Calculated properties

HSE06@PBE gives trigonal GeSi7C8 (space group P3m1) a calculated E_gap of 2.78 eV.